First-principles data

rev-vdW-DF2 predicts that VWSSe3 (P3m1) has a volume of 19.3 Å³ per atom. DFT-r2SCAN gives the Sr-Na-In compound SrNaIn2 (Fm-3m) (-2.4% uniaxial deformation along [110]) (remark: without LO-TO splitting) a highest zone-center phonon of 161 cm⁻¹. GW (G0W0 from PBE) gives MoSSe (P-6m2) a calculated smallest direct gap of 1.299 eV. DFT-PBE predicts that cotunnite-type SrH2 ((001) biaxial strain, ε = -1.2%) has a hole mass (harmonic mean over directions) of 3.243 m_e, an energy relative to the unstrained cell of 1.149 meV/atom and a mean in-plane stress, positive in tension of -0.920 GPa. DFT-PBE predicts that the rubidium tantalum niobium oxide Rb2TaNbO6 (Pmm2) (under 5 GPa pressure) has a volume of 13.3 Å³ per atom. PET-MAD-S 1.6 (machine-learned potential) predicts that MgGeSe2 (P3m1) has a lowest optical phonon at the zone centre (negative if imaginary) of 82.34 cm⁻¹. DFT-PBEsol gives Al4PAsSb2 (Cm) an electron effective mass of 0.34 electron masses. DFT-PBEsol gives the zirconium titanium tin oxide ZrTi2SnO8 (Imm2) a calculated band gap of 1.73 eV.